At the r²SCAN level, monoclinic Cm2AuP2O [C2/m] shows a total magnetic moment of 0.00 μB per formula unit.
At the r2SCAN+rVV10 shifted to the HSE06 gap level, trigonal BaN2Br2 [P-3m1] shows a direct-transition absorption onset at α = 1 × 10⁴ cm⁻¹ of 5.46 eV, a calculated E_onset − E_g of 0.01 eV, a direct-transition absorption onset at α = 10 × 10⁴ cm⁻¹ of 5.62 eV, an absorption coefficient at 589 nm from direct transitions of 0.00 per μm and an ideal solar cell efficiency for a 0.5 μm thick absorber with direct absorption only of 0.0 %.
According to r²SCAN, tetragonal NiRb3O2 [P4_12_12] has a calculated minimum vertical gap between the valence and conduction bands of 0.84 eV.
According to r2SCAN+rVV10, monoclinic Yb2TbPrS6 [P2_1/m] has a centre of gravity of the occupied S 3p states with respect to the Fermi energy of -2.00 eV.